| Compound | Space group | System | Theory | Remark | Result |
|---|---|---|---|---|---|
| titanium aluminum carbide 312 MAX phase | - | r2SCAN structure | r2SCAN | - | ballistic conductance per unit area across the (0001) plane 0.169 ×10¹⁵ S/m²; ballistic conductance per unit area across the (10-10) plane 0.451 ×10¹⁵ S/m²; ballistic conductance per unit area across the (11-20) plane 0.436 ×10¹⁵ S/m²; ballistic conductance per unit area across the (10-11) plane 0.447 ×10¹⁵ S/m² |
| TaPd2 | Immm | - | RPBE | not checked against measurements | ballistic conductance per unit area across the (001) plane 0.481 ×10¹⁵ S/m²; ballistic conductance per unit area across the (100) plane 0.891 ×10¹⁵ S/m²; ballistic conductance per unit area across the (010) plane 0.859 ×10¹⁵ S/m²; ballistic conductance per unit area across the (110) plane 0.874 ×10¹⁵ S/m²; ballistic conductance per unit area across the (101) plane 0.877 ×10¹⁵ S/m²; ballistic conductance per unit area across the (011) plane 0.808 ×10¹⁵ S/m² |
| ScCd7 | Cmcm | r2SCAN structure, axes a < c < b | HSE06 | - | ballistic conductance per unit area across the (001) plane 0.424 ×10¹⁵ S/m²; ballistic conductance per unit area across the (100) plane 0.413 ×10¹⁵ S/m²; ballistic conductance per unit area across the (010) plane 0.433 ×10¹⁵ S/m²; ballistic conductance per unit area across the (110) plane 0.426 ×10¹⁵ S/m²; ballistic conductance per unit area across the (101) plane 0.420 ×10¹⁵ S/m²; ballistic conductance per unit area across the (011) plane 0.450 ×10¹⁵ S/m² |
| NaSi6 | Cmcm | r2SCAN structure, axes a < b < c | HSE06 | - | ballistic conductance per unit area across the (001) plane 0.273 ×10¹⁵ S/m²; ballistic conductance per unit area across the (100) plane 0.444 ×10¹⁵ S/m²; ballistic conductance per unit area across the (010) plane 0.164 ×10¹⁵ S/m²; ballistic conductance per unit area across the (110) plane 0.423 ×10¹⁵ S/m²; ballistic conductance per unit area across the (101) plane 0.435 ×10¹⁵ S/m²; ballistic conductance per unit area across the (011) plane 0.207 ×10¹⁵ S/m² |
| B20 RhGe | P213 | r2SCAN structure | r²SCAN + spin-orbit coupling | - | ballistic conductance per unit area across the (001) plane 0.119 ×10¹⁵ S/m²; ballistic conductance per unit area across the (110) plane 0.118 ×10¹⁵ S/m²; ballistic conductance per unit area across the (111) plane 0.119 ×10¹⁵ S/m² |
| tetragonal magnesium metal (Mg) | I4/mmm, #139 | r2SCAN structure | LAK | in the main functional it relaxed into a higher symmetry; the lattice has imaginary phonons at 295 K in one or more functionals | ballistic conductance per unit area across the (001) plane 0.912 ×10¹⁵ S/m²; ballistic conductance per unit area across the (100) plane 0.911 ×10¹⁵ S/m²; ballistic conductance per unit area across the (110) plane 0.913 ×10¹⁵ S/m²; ballistic conductance per unit area across the (101) plane 0.910 ×10¹⁵ S/m²; ballistic conductance per unit area across the (111) plane 0.912 ×10¹⁵ S/m² |
| orthorhombic La11Ni4In9 | Cmmm, #65 | r2SCAN structure, axes c < a < b | HSE06 | - | ballistic conductance per unit area across the (111) plane 0.322 ×10¹⁵ S/m² |
| tetragonal NaSn5 | P-42_1m, #113 | r2SCAN structure | LAK | - | ballistic conductance per unit area across the (001) plane 0.0238 ×10¹⁵ S/m²; ballistic conductance per unit area across the (100) plane 0.264 ×10¹⁵ S/m²; ballistic conductance per unit area across the (110) plane 0.313 ×10¹⁵ S/m²; ballistic conductance per unit area across the (101) plane 0.217 ×10¹⁵ S/m²; ballistic conductance per unit area across the (111) plane 0.281 ×10¹⁵ S/m² |
| Ta5Ge3B | P63/mcm | r2SCAN structure | r2SCAN | - | ballistic conductance per unit area across the (0001) plane 0.559 ×10¹⁵ S/m²; ballistic conductance per unit area across the (10-10) plane 0.415 ×10¹⁵ S/m²; ballistic conductance per unit area across the (11-20) plane 0.420 ×10¹⁵ S/m²; ballistic conductance per unit area across the (10-11) plane 0.499 ×10¹⁵ S/m² |
| orthorhombic La3Pt4Zn4 | Immm, #71 | r2SCAN structure, axes a < b < c | HSE06 | - | ballistic conductance per unit area across the (001) plane 0.305 ×10¹⁵ S/m²; ballistic conductance per unit area across the (100) plane 0.478 ×10¹⁵ S/m²; ballistic conductance per unit area across the (010) plane 0.397 ×10¹⁵ S/m²; ballistic conductance per unit area across the (110) plane 0.475 ×10¹⁵ S/m²; ballistic conductance per unit area across the (101) plane 0.471 ×10¹⁵ S/m²; ballistic conductance per unit area across the (011) plane 0.377 ×10¹⁵ S/m² |
| trigonal SrAl2H2 | P-3m1, #164 | r2SCAN structure | r²SCAN + spin-orbit coupling | - | ballistic conductance per unit area across the (0001) plane 0.0483 ×10¹⁵ S/m²; ballistic conductance per unit area across the (10-10) plane 0.0592 ×10¹⁵ S/m²; ballistic conductance per unit area across the (11-20) plane 0.0590 ×10¹⁵ S/m²; ballistic conductance per unit area across the (10-11) plane 0.0553 ×10¹⁵ S/m² |
| orthorhombic TaRuSi | Ima2, #46 | r2SCAN structure, axes c < a < b | PBEsol | - | ballistic conductance per unit area across the (111) plane 0.319 ×10¹⁵ S/m² |